Q: What does PBEsol ΔSCF on HSE06 geometries give for an In atom (bonded to 5 O at 2.03 to 2.25 Å; 3.2 Å from the defect's centre; 5.1 Å into the amorphous In3GaZn2O8 from the interface) at an O vacancy with added 2 H (charge +4; 2.3 Å into the amorphous In3GaZn2O8 from the interface) in a stack of amorphous In₃GaZn₂O₈ with an amorphous Al₂O₃ overlayer (remark: atoms' shifts narrowly missed their lab check; one small model of the interface; includes a wider rearrangement of the stack; an unsure alignment; the passivant doesn't stay bonded at the defect; the defect has rebonded away from its first site)?
A: The In 3d BE shift (reference: mean peak position inside the amorphous In₃GaZn₂O₈, defect absent) is 0.95 eV, the In 3d binding energy shift due to initial-state effects, relative to the line averaged over the interior of the amorphous In₃GaZn₂O₈ before the defect is introduced is 0.94 eV and the screening contribution to the In 3d binding-energy shift with respect to the average inside the a-In₃GaZn₂O₈ without the defect is 0.01 eV.

Q: What does rev-vdW-DF2//r²SCAN+rVV10 give for the reaction Co(CO)3(NO) → Co(CO)2(NO)* + CO (neutral ligand's displacement) on hydroxylated m-HfO₂(1̄11) (2.3 terminal OH nm⁻², 2.3 bridging OH nm⁻²) (1.31 nm² supercell) (remark: not checked against measurements)?
A: The reaction energy from separated reactants to separated products is 0.51 eV, the energy change from separated reactants to products still adsorbed on the surface is 0.27 eV and the E_des of the gaseous product is 0.24 eV.

Task: estimate the DD-PBE0 on HSE06 geometries result for a P substitutional on Si next to a P substitutional on Si (P_Si–P_Si) in hafnon (hafnium silicate) (-1 charge state, S = 1/2, symmetry close to C1) (remark: this charge is never the stable one).
Answer: integrated spin density summed over all Hf sites 0.05 electrons, integrated spin density summed over all O sites 0.41 electrons, integrated spin density summed over all P sites 0.52 electrons and integrated spin density summed over all Si sites 0.01 electrons

Task: estimate the PBEsol on rescaled r²SCAN geometries result for Br at a vacancy trap site in cubic Ta (tantalum) (Im3̄m) (remark: not checked against measurements).
Answer: log10 of the vacancy concentration per host atom required to trap 50% of the Br at 100 °C -71.9, log10 of the vacancy concentration per host atom required to trap 50% of the Br at 400 °C -40.6 and log10 of the vacancy concentration per host atom required to trap 50% of the Br at 800 °C -26.2

Task: estimate the DFT-PBEsol result for the band of the C-H stretch of CH bonded to two C and Ir (the lower in wavenumber of 2 such; one mode per cell) at the reacting site before the step C5H5* + H* → CpH (earlier: CpH dissociates at a bond to H) on clean Ir(111) (1.0 nm² surface cell) (remark: such values missed their lab check in r2SCAN+rVV10).
Answer: ω_harm 3048 cm-1

Q: What does r²SCAN+rVV10 give for monoclinic (P21/c) HfO2 with Si on 6.25% of the cation sites and Sn on 6.25% of the cation sites (stress-free, one quasi-random Hf28Si2Sn2O64 cell)?
A: The mean Bader charge on Si atoms is 3.28 e, the mean Bader charge on Hf atoms is 2.72 e, the mean Bader charge on Sn atoms is 2.62 e and the mean Bader charge on O atoms is -1.38 e.

Q: What does DFT-HSE06 give for a Fe substitutional on Ga next to a B substitutional on Ga (Fe_Ga–B_Ga) in hexagonal gallium nitride (charge -1, spin 2, about C1 symmetry, nucleus: Fe with 4 N at 2.04 to 2.08 Å, part of the defect and with the most spin) (remark: transition-metal guests' couplings missed their lab check; the orbital term is left out, and may be large)?
A: The ⁵⁷Fe hyperfine principal value of smallest magnitude is -6.73 MHz, the ⁵⁷Fe principal HFCC (middle of the three by magnitude) is -11.4 MHz, the ⁵⁷Fe hyperfine A-tensor principal value (largest in magnitude) is -25.3 MHz and the core-polarization contribution to the ⁵⁷Fe isotropic hyperfine coupling constant is -29.6 MHz.

Q: What does DD-PBE0 on HSE06 geometries give for F on O's site next to F on O's site in HfZrO4 (Pc) (polar orthorhombic phase, Hf and Zr in alternate (001) planes, charge -1, spin 1/2, on the O site with 1 Hf and 2 Zr at a mean 2.11 Å and the O site with 1 Hf and 2 Zr at a mean 2.11 Å, about C1 symmetry, nucleus: F with 1 Hf at 2.11 Å and 2 Zr at 2.14 to 2.32 Å, part of the defect, 2.32 Å from the atom with the most spin) (remark: this charge is never the stable one)?
A: The a_iso(¹⁹F) is 39.6 MHz, the ¹⁹F dipolar hyperfine coupling T (A∥ = A_iso + 2T) is 22.1 MHz and the integrated spin magnetization in the atom's Voronoi volume is 0.046 electrons.

Task: estimate the r²SCAN+rVV10 result for Pca2₁ ZrO₂ with Ba on 6.25% and Nb on 12.5% of the cation sites (σ = 0, one Zr₂₆Nb₄Ba₂O₆₄ SQS supercell, coherent polarization reversal with polar/spacer layer exchange) (remark: not checked against measurements).
Answer: polarisation switching barrier 35.9 meV per formula unit, end-point energy difference of the switching path (final minus initial) at fixed dopant arrangement -6.7 meV per formula unit and c-axis spontaneous polarization, half the polarization change on switching 49.3 μC/cm2

Q: What does DFT-r2SCAN give for a Cu substitutional on Ga next to a B substitutional on Ga (Cu_Ga–B_Ga) in cubic gallium arsenide (charge 0, atom: B with 4 As at 2.13 to 2.18 Å, part of the defect) (remark: the ground state's spin is unsure)?
A: The QTAIM atomic charge of B in the ground state is 0.23 e.

Task: estimate the DFT-r2SCAN result for cubic BP (boron phosphide) (F4̄3m) (pure shear stress on the (111) plane in the [11̄0] direction).
Answer: energy increase ΔE relative to the unsheared crystal at 21% shear strain 231.8 meV/atom, energy increase ΔE relative to the unsheared crystal at 24.5% shear strain 303.3 meV/atom, energy increase ΔE relative to the unsheared crystal at 28% shear strain 379.4 meV/atom, energy increase ΔE relative to the unsheared crystal at 31.5% shear strain 456.5 meV/atom, energy increase ΔE relative to the unsheared crystal at 35% shear strain 534.7 meV/atom and energy increase ΔE relative to the unsheared crystal at 38.5% shear strain 603.9 meV/atom

Q: What does RPBE//r²SCAN+rVV10 give for the reaction F(g) → F(surface) on W(110), with half a layer of O in threefold hollows (2×1), after adsorbing 21.2 F per nm² (1.13 nm² cell) (remark: r2SCAN+rVV10 missed its lab check; a rebuilt layer, which a real surface needn't reach)?
A: The average reaction energy from zero to this coverage is -3.98 eV.

Q: What does PBEsol ΔSCF on r²SCAN+rVV10 geometries give for a surface Ti atom (bonded to 4 O, and to O of the adsorbate; 1.6 Å below the adsorbate-free surface's top heavy atom) beside the adsorbed product of the step OH* + HCOOH → O2CH* + H2O on hydroxylated anatase TiO₂(001) at a terminal OH coverage of 4.7 nm⁻² (adsorbate coverage of 0.78 per nm²) (remark: the real surface's full reconstruction is left out; its calibration, in a metal, may not carry over; the product may have lower forms; less sure for a transition metal in a compound)?
A: The Ti 2p3/2 BE (vs. E_vac of the adsorbate-free surface, one-point calibration to experiment) is 462.70 eV.

Task: estimate the r²SCAN+rVV10 result for Si₂H₆ at the CH₃-terminated Si(111) surface, one CH₃ per topmost Si (0.87 intact molecules per nm²) (remark: not checked against measurements).
Answer: adsorption energy (negative if bound) -0.23 eV

Q: What does HSE06 on r²SCAN geometries give for a Zn atom (bonded to 4 O at 1.94 to 1.99 Å) in indium zinc oxide (amorphous, 2 In per 1 Zn) (defect-free, melt-quenched sample 3) (remark: such values missed their lab check; a learned potential made the glass)?
A: The ⁶⁷Zn NQCC (C_Q) is -9.1 MHz.

Task: estimate the optB86b-vdW on r²SCAN geometries result for vacancy-mediated Cr diffusion in orthorhombic TiSi (titanium monosilicide) (Pnma) (on the Ti site, paired with a V_Ti, axes b < c < a) (remark: the same calculation in r2SCAN missed its lab check).
Answer: E_a for diffusion at constant c_v 2.84 eV